Simulation summary

| compound | symmetry | system | theory | remark | ω_max(Γ) [cm^-1] |
|---|---|---|---|---|---|
| Al₄AsSb₃ | I-42m | - | PET-OMAD-S (machine-learned potential) | without LO-TO splitting | 343 |
| In₃PBi₂ | P3m1 | - | GGA-PBEsol | without LO-TO splitting | 279 |
| NaMgAsO₄ | I-4 | - | GGA-PBEsol | without LO-TO splitting | 822 |
| Zn₃Cd₂In₂S₈ | F222 | ε_biax = -3.6% in the (001) plane, all other strains zero | HSE | without LO-TO splitting | 357 |
| Ga₄AlNAs₄ | R3m | - | r²SCAN | without LO-TO splitting | 695 |
| Hf₃RuCN₃ | Pm-3m | constrained to the Hf₃ZrCN₃ lattice | MACE-MPA-0 (machine-learned potential) | without LO-TO splitting | 410 |
| Co₂AlSi₂ | P-3m1 | ε_biax = -0.75% in the (10-10) plane | GGA-PBEsol | without LO-TO splitting | 453 |
| RbKZnSn | P2₁/m | ε_biax = +3.6% in the (001) plane | GGA-PBEsol | without LO-TO splitting | 232 |